Simulation summary

DFT-r2SCAN predicts that RbZn2P3O10 (space group C2/c) has an absolute value of the nuclear quadrupole coupling constant of zinc of 10.2 MHz and a highest-frequency Zn NQR line of 2.97 MHz.
r²SCAN+rVV10 predicts that Tl3Sb2AsTe6 (space group C2/m) has an absolute value of the nuclear quadrupole coupling constant of arsenic of 8.63 MHz and a highest-frequency As NQR line of 4.53 MHz.
r²SCAN+rVV10 predicts that PdBiSb (space group Pmn21) has an absolute value of the nuclear quadrupole coupling constant of bismuth of 156 MHz, a highest-frequency Bi NQR line of 25.8 MHz, a zz component of the Sb electric-field-gradient tensor in its principal axis system of 7.19 ×10²¹ V/m², a (Vxx − Vyy)/Vzz at the Sb site of 0.40, an absolute value of the nuclear quadrupole coupling constant of antimony of 94.4 MHz and a highest-frequency Sb NQR line of 27.5 MHz.
DFT-r2SCAN predicts that BaZn6Al2 (space group P4/mmm) has an absolute value of the nuclear quadrupole coupling constant of aluminum of 0.492 MHz and a highest-frequency Al NQR line of 0.148 MHz.